Calculations on luzonite-type In$_{0.25}$Ga$_{0.75}$P with LDA (remark: doubtful: it includes the strain energy of another functional's geometry) yield a ΔH$_{mix}$ relative to InP (F$\bar{4}$3m) and GaP (F$\bar{4}$3m) of 21.22 meV/atom.